We ran r2SCAN on a Zn atom (bonded to 6 O; 3.60 Å from the defect) at interstitial H (charge -1; as H on metal; nearest metals Ga at 1.5 Å, Zn at 2.4 Å, Ga at 2.5 Å, Ga at 2.9 Å and Ga at 3.3 Å) in non-crystalline Ga-Zn oxide of metal composition Ga:Zn = 2:1 (remark: not checked against measurements; a learned potential made the glass; usually not the lowest form at this charge; without the cell's charged background, about 0.2 eV higher per unit of positive charge; with the core hole its sign may differ) and found that its initial-state Zn 1s binding-energy shift (relative to its element's mean in the defect-free film) is -0.27 eV and its initial-state Zn 1s binding-energy shift (relative to the same atom without the defect) is 0.12 eV.
We ran DD-PBE0 on HSE06 geometries on the Ga-Ti pair (Ga_{Mg}–Ti_{Mg}) in MgO (charge -1, spin 1, about C2v symmetry, nucleus: O with 5 Mg at 2.08 to 2.12 Å and 1 Ti at 2.28 Å, 2.28 Å from the atom with the most spin, mean of 2 alike) and found that its isotropic ¹⁷O hyperfine coupling a is 1.00 MHz, its axial ¹⁷O hyperfine coupling b (A∥ = a + 2b) is -0.98 MHz, its quadrupole coupling eQVzz/h of ¹⁷O is -0.45 MHz and its net spin on the atom (in its Voronoi cell) is 0.019 electrons.
When a single Al adatom on bare rutile TiO2(110) is calculated with transition-state theory on PBEsol with r²SCAN+rVV10's prefactor (remark: the same calculation in r2SCAN+rVV10 missed its lab check on barriers; the adatom is metastable, as it's lower once it enters or rearranges the surface; depends on the slab's thickness), the rate per path of hopping in the second easiest direction (25 °C) is 2.6e-20 s⁻¹, the rate per path of hopping in the second easiest direction (100 °C) is 1.2e-13 s⁻¹, the rate per path of hopping in the second easiest direction (250 °C) is 4.9e-06 s⁻¹ and the rate per path of hopping in the second easiest direction (400 °C) is 0.082 s⁻¹.
When the Si-vacancy pair (Si_{Hf}–v_{O}) in m-HfO2 (O sublattice position coordinated by 3 Hf atoms, mean separation 2.08 Å, total spin magnetization 0 μB (charge state +2), 1 μB (charge state +1)) is calculated with HISS + one-dimensional multiphonon theory with HSE06 coupling (remark: one charge is never the lowest (negative U); from an extrapolated curve; other routes probably dominate; such values missed their lab check badly, and real capture can be far faster), the direct multiphonon capture cross-section at 300 K (electron capture at charge +2) is 2.5e-15 cm².
When a Cl atom (bonded to Zn of the surface; accepting an H bond from O) of reacted SiHCl3 (split into Cl2HSi (on O) and Cl (on Zn)) on hydroxylated wurtzite ZnO(0001), with 5.6 bridging OH per nm² (coverage 0.92 per nm²) is calculated with HSE06 ΔSCF on r²SCAN+rVV10 geometries (remark: not checked against measurements; the slab has an unscreened polarization field; other products may be lower), the core-level Cl 2p3/2 binding-energy shift (relative to Cl bonded to Si in gaseous SiHCl3) is -5.38 eV.
When a Zn atom (bonded to 3 O; to 4 O without the defect; 3.94 Å from the defect) at interstitial H (charge -1; as a hydroxyl; nearest metals Ga at 2.5 Å, Zn at 2.6 Å, Zn at 2.7 Å, Zn at 2.8 Å and Ga at 2.8 Å) in non-crystalline Ga-Zn oxide of metal composition Ga:Zn = 1:2 is calculated with r2SCAN (remark: such values missed their lab check; a learned potential made the glass; metals trap two of the electrons, and in HSE06 such forms are almost never as stable as charge +1), the quadrupole coupling C_Q of ⁶⁷Zn is 38.1 MHz and the field-gradient asymmetry η is 0.59.
We ran binary-encounter-Bethe (BEB) theory on G0W0 levels//ωB97X-D3(BJ) on gaseous Ge(NH2) (name: amidogermanium) (remark: not checked against measurements) and found that its electron energy at the peak of the ionization cross section is 58 eV.
We ran HSE06 on the Ge-N pair (Ge_{Y}–N_{O}) in C-type Y2O3 (charge +1, spin 1/2, on the Y site with 6 O at a mean 2.28 Å, about C1 symmetry, nucleus: O with 4 Y at 2.22 to 2.36 Å, 3.16 Å from the atom with the most spin) and found that its net p spin on the atom (in its PAW sphere) is 0.015 electrons.
When the reaction W((CH3)3CN)2(N(CH3)2)2(g) + BH3(g) → W(s) + BH2N(CH3)2(g) + HN(CH3)2(g) + 3 C2H4(g) + 2 HCN(g) + 2 H2(g) is calculated with ωB97M(2) with measured sublimation enthalpies (remark: the same calculation in ωB97M-V missed its lab check), the reaction enthalpy at 298 K is 4.88 eV.
When a Ga atom (neighbours O at 1.83, 1.90, 1.90, 1.98 and 2.02 Å; nearest metal Ga at 2.77 Å; 2.55 Å from the defect) at interstitial H (charge +1; as a hydroxyl; nearest metals Ga at 2.5 Å, Ga at 2.6 Å, Ga at 2.6 Å, Zn at 2.7 Å and In at 2.8 Å) in a-In–Ga–Zn–O with cation ratio In:Ga:Zn = 2:3:1 is calculated with HSE06 on r²SCAN geometries (remark: such values missed their lab check; a learned potential made the glass), the quadrupole coupling C_Q of ⁷¹Ga is -5.0 MHz and the field-gradient asymmetry η is 0.47.
When N on O's site next to a vacancy of O in beta-Ga2O3 (space group C2/m) (on the O site with 3 Ga neighbours at a mean 1.91 Å and the O site with 4 Ga neighbours at a mean 2.01 Å, net spin 1 μB at charge 0 and 0 μB at charge -1, in a metastable form at charge -1) is calculated with HSE06 (remark: one charge is never the lowest (negative U); such values missed their lab check), the relaxation energy (charge 0, from the geometry of charge -1) is 1.25 eV, the Huang Rhys factor (charge 0, from the geometry of charge -1) is 42, the effective phonon energy (charge 0, along the 0/-1 configuration coordinate) is 25 meV, the relaxation energy (charge -1, from the geometry of charge 0) is 1.11 eV, the Huang Rhys factor (charge -1, from the geometry of charge 0) is 36 and the effective phonon energy (charge -1, along the 0/-1 configuration coordinate) is 25 meV.
When an O atom (bonded to C and Ti) of intact adsorbed Ti(OMe)4 on clean (0001)-oriented α-Al2O3 surface (0.73 nm⁻² coverage) is calculated with HSE06 ΔSCF on r²SCAN+rVV10 geometries (remark: not checked against measurements), the core-level O 1s binding-energy shift (relative to O bonded to C and Ti in gaseous Ti(OMe)4) is -0.51 eV.
We ran transition-state theory with Eckart tunneling on PW6B95-D3(BJ)//ωB97X-D3(BJ) on the addition reaction MoO2Cl2 + HCOOH → MoO(HCOO)(OH)Cl2 in the gas phase (remark: not checked against measurements; may be far slower at low pressure) and found that its log10 of the rate constant in cm³ molecule⁻¹ s⁻¹ (100 °C, high-pressure limit) is -17.3, its log10 of the rate constant in cm³ molecule⁻¹ s⁻¹ (200 °C, high-pressure limit) is -16.8, its log10 of the rate constant in cm³ molecule⁻¹ s⁻¹ (300 °C, high-pressure limit) is -16.5 and its log10 of the rate constant in cm³ molecule⁻¹ s⁻¹ (400 °C, high-pressure limit) is -16.2.
We ran r²SCAN+rVV10 on an interstitial Ru atom in ordered AlSb0.75As0.25 (space group P-43m, No. 215) (alloy with ordered site occupancies) (remark: the spin is unsure; a lower state may be missing) and found that its local moment on the Ru atom (charge -1, in its PAW sphere) is 0.79 μB.
When decomposition of SiH2Cl2* to SiH2Cl* + Cl* on Ni/Si-terminated NiSi(111) preloaded with 6.9 Cl/nm² (simulation cell of 1.16 nm² in the surface plane) is calculated with optB88-vdW//rev-vdW-DF2 (remark: the same calculation in rev-vdW-DF2 missed its lab check on clean surfaces' barriers), the activation barrier from the adsorbed reactant is 1.44 eV and the energy of the transition state relative to the gas-phase reactant is 0.94 eV.
When polar orthorhombic (Pca21) HfO2 with Al on 3.12% of the cation sites and P on 3.12% of the cation sites (stress-free, one quasi-random Hf30AlPO64 cell) is calculated with r2SCAN (remark: not checked against measurements; a more distorted form of the stress-free polar phase is lower), the Hill bulk modulus is 187 GPa and the Hill shear modulus is 96 GPa.
When interstitial vanadium (V, which isn't a vacancy) in zinc-blende SiGe (space group F-43m) (an ordered alloy, charge 0, spin 1/2, about C3v symmetry, nucleus: Si with 4 Ge at 2.39 to 2.40 Å, 4.6 Å from the atom with the most spin, mean of 6 alike) is calculated with DD-PBE0 on HSE06 geometries (remark: the ground state is unsure), the net spin on the atom (in its Voronoi cell) is -0.002 electrons.
When the gas-phase dissociation SnH3(SMe)⁺ → SnH3 + SMe⁺ (rearranged) is calculated with ωB97M-V//ωB97X-D3(BJ) (remark: not checked against measurements), the dissociation energy at 0 K is 2.18 eV.
When the Ti-vacancy pair (Ti_{Hf}–v_{Si}) in HfSiO4 (space group I41/amd, No. 141) (minimum-energy configuration at every charge state) is calculated with r2SCAN (remark: the supercell may bias an open shell's anisotropy; not checked against measurements), the lowest principal value of the elastic dipole (positive if it expands the crystal) (charge -3, Fermi level at the valence band top) is 6.6 eV, the middle principal value of the elastic dipole (positive if it expands the crystal) (charge -3, Fermi level at the valence band top) is 7.1 eV and the highest principal value of the elastic dipole (positive if it expands the crystal) (charge -3, Fermi level at the valence band top) is 17.3 eV.
When the reaction Ni(CH2CHCH2)(Cp)* → Ni(CH2CHCH)(Cp)* + H* on Ni-terminated δ-Ni2Si(100) (axes b < a < c) precovered with 3.8 Cl per nm² (simulation cell of 1.05 nm² in the surface plane) is calculated with harmonic transition-state theory on RPBE//rev-vdW-DF2 (remark: the layer rearranges into a higher form than its reference, and a lower one may exist; the barrier may be too high, as the path starts above the reactants' lowest state; may be too fast, as any rise to the separated fragments isn't counted; the reactant is unbound in this method, so this means little), the log10 of the forward rate constant in s⁻¹ (200 °C) is 12.8, the log10 of the forward rate constant in s⁻¹ (300 °C) is 13.0 and the log10 of the forward rate constant in s⁻¹ (400 °C) is 13.1.
When CH3 adsorbed on N(CH3)2-precovered Mo(321) with 3.6 N(CH3)2 per nm² (simulation cell of 1.11 nm² in the surface plane) is calculated with RPBE//rev-vdW-DF2 (remark: the same calculation in rev-vdW-DF2 missed its lab check on clean surfaces), the adsorption energy (negative if bound) is -1.43 eV and the change in adsorption energy from the clean surface (positive if weaker) is 0.91 eV.
When the H3PO4-assisted hydrolysis of the Si-O bond of SiF3-OH in aqueous solution (3 extra explicit H2O, [etchant] = 1 M, associative pathway) is calculated with ωB97M-V/C-PCM//B3LYP-D4 (remark: this method missed its lab check; in ωB97M-V/SMD it lies below a neighboring minimum, so is no barrier from that side; a structure keeps a stray imaginary mode), the Gibbs energy of the third transition state relative to the separated reactants (H transfer, 25 °C) is 20.3 kJ/mol.
When Fe diffusion along the coincidence interface of Cu(111) with β-Si3N4(0001) (surface cell ratio 9:1, misorientation 0°, ε1 = -0.3% and ε2 = -0.3% in Si3N4) is calculated with r2SCAN (remark: this method missed its lab check; an idealized interface; may depend on the cell's width), the activation energy in the easiest direction minus the bulk's is 0.07 eV and the activation energy in the easiest direction minus the bulk's, plus the segregation energy is -0.46 eV.
When an ordered monolayer of the phosphonic acid C4H11O3P (R-PO(OH)2 → RPO3H* + ½ H2, R = butyl) on uncoated RuAl(110) substrate (3.19 molecules per square nanometre, with 2 in the computational cell) is calculated with optB88-vdW on rev-vdW-DF2 geometries (remark: not checked against measurements; r2SCAN+rVV10's magnetism here may be an artefact), the reaction energy per molecule (from the uncoated surface and the gas, negative if favourable) is -2.52 eV.